Simulation summary

PBEsol ΔSCF on r2SCAN geometries run on monoclinic hafnium oxide in #14, N–Sn complex (N_O–Sn_Hf), charge +1, on the O site with 3 Hf at 2.04 to 2.14 Å, atom: N with 1 O at 1.51 Å, 1 Sn at 2.11 Å and 2 Hf at 2.20 Å, part of the defect (remark: such values missed their lab check) finished: N 1s BE shift referenced to the nitrogen-on-oxygen defect with charge -1 = 2.92 eV
PBEsol ΔSCF on r2SCAN+rVV10 geometries run on bare Ir(111) slab, N atom (in C2H6N; bonded to 2 C, and to Ir of the surface) of reacted ZrCp(NMe2)3 (split into C9H17N2Zr (on Ir) and C2H6N (on Ir)), at a coverage of 0.98/nm² (remark: not checked against measurements; other products may be lower) finished: core-level N 1s binding-energy shift (relative to N bonded to 2 C and Zr in gaseous ZrCp(NMe2)3, a mean over 3 such atoms, after adding the adsorbate-free surface's work function) = 0.44 eV
HSE06 ΔSCF on r2SCAN+rVV10 geometries run on hydroxylated α-Al2O3(0001) surface with 15.3 bridging OH groups per nm², N atom (in a molecule with no bond to the surface; bonded to C and N; accepting 2 H bonds from O) of intact adsorbed 1,2,4-triazole, at a coverage of 0.73/nm² (remark: not checked against measurements) finished: core-level N 1s binding-energy shift (relative to N bonded to C and N in gaseous triazole) = -1.41 eV
r2SCAN ΔSCF on r2SCAN+rVV10 geometries run on α-cristobalite SiO2(101) with 4.9 single silanols per nm², N atom (in C8H24N4Ta; bonded to 2 C and Ta; accepting an H bond from O; one of 4 alike) of the adsorbed product of the step O-H* + Ta(NMe2)5 → O-Ta(NMe2)4* + HNMe2, coverage 0.61 per nm² (remark: not checked against measurements; the product may have lower forms) finished: core-level N 1s binding-energy shift relative to N bonded to 2 C and Ta in gaseous Ta(NMe2)5, a mean over 5 such atoms = 0.67 eV, initial-state N 1s binding energy shift vs. N bonded to 2 C and Ta in gas-phase Ta(NMe2)5, mean of 5 such atoms = 1.17 eV, ΔE_FS(N 1s) relative to N bonded to 2 C and Ta in gaseous Ta(NMe2)5, mean over 5 such atoms = -0.50 eV
PBEsol ΔSCF on r2SCAN+rVV10 geometries run on distorted cubic TaN(100) without adsorbates, N atom (bonded to 2 N, and to Ta of the surface) of intact adsorbed benzotriazole, at a coverage of 0.65/nm² (remark: not checked against measurements; the thin slab distorts; the surface is metastable, as it has a lower form; the slab is probably too thin, so it may be 0.4 eV off) finished: core-level N 1s binding-energy shift (relative to N bonded to 2 N in gaseous benzotriazole, after adding the adsorbate-free surface's work function) = -3.42 eV
HSE06 ΔSCF on r2SCAN geometries run on hexagonal boron nitride, C–H complex (C_N–H_i), at the measured lattice, charge 0, atom: N with 3 B at 1.44 to 1.45 Å, 2.5 Å from the defect (remark: such values missed their lab check) finished: N 1s binding energy shift with respect to the pristine bulk = -0.12 eV
PBEsol ΔSCF on r2SCAN+rVV10 geometries run on OH-terminated anatase TiO2(001) (4.7 terminal OH nm⁻²), N atom (in C12H30N3Ti; bonded to 2 C and Ti; one of 3 alike) of the adsorbed product of the step O-H* + Ti(NEt2)4 → O-Ti(NEt2)3* + HNEt2, at a coverage of 0.78/nm² (remark: not checked against measurements; the real surface's full reconstruction is left out; the product may have lower forms) finished: core-level N 1s binding-energy shift (relative to N bonded to 2 C and Ti in gaseous Ti(NEt2)4) = 0.19 eV
r2SCAN ΔSCF on r2SCAN+rVV10 geometries run on OH-terminated m-ZrO2(001) (7.5 bridging OH nm⁻²), N atom (in C9H17N2Zr; bonded to 2 C and Zr, and to Zr of the surface) of the adsorbed product of the step O-H* + ZrCp(NMe2)3 → O-Zr(C5H5)(NMe2)2* + HNMe2, at a coverage of 0.93/nm² (remark: not checked against measurements; the product may have lower forms) finished: N 1s core-level shift (CLS) vs. gas-phase CpZr(NMe2)3 N bonded to 2 C and Zr, mean of 3 alike atoms = 0.03 eV, initial-state part of the N 1s shift (relative to N bonded to 2 C and Zr in gaseous ZrCp(NMe2)3, a mean over 3 such atoms) = 1.01 eV, final-state (screening) part of the N 1s shift (relative to N bonded to 2 C and Zr in gaseous ZrCp(NMe2)3, a mean over 3 such atoms) = -0.98 eV
RPBE ΔSCF on r2SCAN+rVV10 geometries run on bare W(110) slab, N atom (bonded to 2 C and Hf; one of 2 alike) of intact adsorbed HfCp(NMe2)3, at a coverage of 0.88/nm² (remark: not checked against measurements; partly dissociated, with a bond stretched by over 18%) finished: core-level N 1s binding-energy shift (relative to N bonded to 2 C and Hf in gaseous HfCp(NMe2)3, a mean over 3 such atoms, after adding the adsorbate-free surface's work function) = -0.35 eV
RPBE ΔSCF on r2SCAN+rVV10 geometries run on bare Cu(111) slab, N atom (bonded to 2 C and Ti; N-C 1.45 Å, N-Ti 1.94 Å) of intact adsorbed Ti(NMe2)4, at a coverage of 0.67/nm² (remark: not checked against measurements; the hole is probably overscreened in this small cell; a charge-transfer final state, so the main line may lie higher) finished: N 1s binding energy shift with respect to N bound to 2 C and one Ti in gas-phase TDMAT (work function of the adsorbate-free surface added) = 0.00 eV
PBEsol ΔSCF on r2SCAN geometries run on wurtzite AlN in P63mc, Zr on Al's site next to interstitial N, charge 0, atom: N with 1 N at 1.48 Å, 2 Al at 1.78 to 1.91 Å and 1 Zr at 2.08 Å, part of the defect (remark: such values missed their lab check; less sure, as charge may have moved towards the hole) finished: N 1s binding energy shift with respect to the pristine bulk = 0.24 eV